DFT results

| formula | space group | system | method | remark | result |
|---|---|---|---|---|---|
| α-alumina | #167 | N_i, q = +3, without phonon-carrier scattering, orientational average | HSE06 (partly with r²SCAN force constants) + T-matrix and Boltzmann transport | the same calculation in r2SCAN missed its lab check on dopants that give free carriers; the defect's scattering is probably a little low | 300 K lattice thermal conductivity at a defect density of 1E17 cm-3 37.3 W m⁻¹ K⁻¹; lattice thermal conductivity at 300 K for a defect concentration of 1 × 10¹⁸ cm⁻³ 37.1 W m⁻¹ K⁻¹; κph (T = 300 K, n_def = 1 × 10¹⁹ cm⁻³) 35.5 W m⁻¹ K⁻¹; κL at 300 K with 1 × 10²⁰ defects/cm³ 26.8 W m⁻¹ K⁻¹; lattice thermal conductivity κL (300 K, 1e21 defects/cm³) 13.5 W m⁻¹ K⁻¹ |
| 4H-silicon carbide | #186 | H_C, 4H structure, H off-center at the quasicubic C site, 1×10²⁰ defects per cm³ in the -1 charge state, ignoring scattering by free carriers, averaged over crystal directions | r²SCAN + T-matrix and Boltzmann transport | this method missed its lab check on dopants that give free carriers; the defect's scattering is probably a little low; rough, as a distortion around the defect is nearly unstable | κL (300 K, defect IFC perturbation only) 99.1 W m⁻¹ K⁻¹ |
| monoclinic hafnium oxide | - | As_Hf, defect charge +1, conc. 1E20 cm-3, w/o free-carrier scattering, directional avg. | HSE06 (partly with r²SCAN force constants) + T-matrix and Boltzmann transport | the same calculation in r2SCAN missed its lab check on dopants that give free carriers; the defect's scattering is probably a little low; the host's anharmonic force constants fit less well than usual | κL (300 K, defect IFC perturbation only) 11.0 W m⁻¹ K⁻¹ |
| wurtzite InN | P63mc | Ti on In's site, charge +1, no free-carrier scattering, averaged over directions | r²SCAN + T-matrix and Boltzmann transport | this method missed its lab check on dopants that give free carriers; the defect's scattering is probably a little low | 300 K lattice thermal conductivity at a defect density of 1E17 cm-3 118 W m⁻¹ K⁻¹; lattice thermal conductivity at 300 K for a defect concentration of 1 × 10¹⁸ cm⁻³ 116 W m⁻¹ K⁻¹; κph (T = 300 K, n_def = 1 × 10¹⁹ cm⁻³) 103 W m⁻¹ K⁻¹; κL at 300 K with 1 × 10²⁰ defects/cm³ 67.7 W m⁻¹ K⁻¹; lattice thermal conductivity κL (300 K, 1e21 defects/cm³) 29.1 W m⁻¹ K⁻¹ |
| cubic boron arsenide | #216 | Cl_As, 1×10²⁰ cm⁻³ of defects in the +2 charge state, neglecting phonon-carrier scattering | r²SCAN + T-matrix and Boltzmann transport | this method missed its lab check on dopants that give free carriers; rough, as an atom is too loosely held to be harmonic | lattice thermal conductivity at 300 K with defect scattering from the mass difference only 282 W m⁻¹ K⁻¹; κL (300 K, defect IFC perturbation only) 86.8 W m⁻¹ K⁻¹ |
| β-gallium oxide | #12 | C_i, q = +4, without phonon-carrier scattering, orientational average | HSE06 (partly with r²SCAN force constants) + T-matrix and Boltzmann transport | the same calculation in r2SCAN missed its lab check on dopants that give free carriers; the defect's scattering is probably a little low; rough, as a distortion around the defect is nearly unstable | 300 K lattice thermal conductivity at a defect density of 1E17 cm-3 16.2 W m⁻¹ K⁻¹; lattice thermal conductivity at 300 K for a defect concentration of 1 × 10¹⁸ cm⁻³ 15.9 W m⁻¹ K⁻¹; κph (T = 300 K, n_def = 1 × 10¹⁹ cm⁻³) 14.1 W m⁻¹ K⁻¹; κL at 300 K with 1 × 10²⁰ defects/cm³ 8.63 W m⁻¹ K⁻¹; lattice thermal conductivity κL (300 K, 1e21 defects/cm³) 3.24 W m⁻¹ K⁻¹ |
| indium gallium zinc oxide | #160 | Ir_Zn, ordered host, defect charge +3, carrier scattering of phonons omitted, direction-averaged | HSE06 (partly with r²SCAN force constants) + T-matrix and Boltzmann transport | the same calculation in r2SCAN missed its lab check on dopants that give free carriers; the defect's scattering is probably a little low; the real, disordered material conducts heat much less well | 300 K lattice thermal conductivity at a defect density of 1E17 cm-3 24.6 W m⁻¹ K⁻¹; lattice thermal conductivity at 300 K for a defect concentration of 1 × 10¹⁸ cm⁻³ 24.4 W m⁻¹ K⁻¹; κph (T = 300 K, n_def = 1 × 10¹⁹ cm⁻³) 22.8 W m⁻¹ K⁻¹; κL at 300 K with 1 × 10²⁰ defects/cm³ 16.5 W m⁻¹ K⁻¹; lattice thermal conductivity κL (300 K, 1e21 defects/cm³) 8.50 W m⁻¹ K⁻¹ |
| cubic diamond (carbon) | - | W_C, off-centre W configuration with q = +2, phonon–electron scattering omitted | HSE06 (partly with r²SCAN force constants) + T-matrix and Boltzmann transport | the same calculation in r2SCAN missed its lab check on dopants that give free carriers; from a small supercell, whose images affect the defect strongly | 300 K lattice thermal conductivity at a defect density of 1E17 cm-3 2550 W m⁻¹ K⁻¹; lattice thermal conductivity at 300 K for a defect concentration of 1 × 10¹⁸ cm⁻³ 2260 W m⁻¹ K⁻¹; κph (T = 300 K, n_def = 1 × 10¹⁹ cm⁻³) 1300 W m⁻¹ K⁻¹; κL at 300 K with 1 × 10²⁰ defects/cm³ 353 W m⁻¹ K⁻¹ |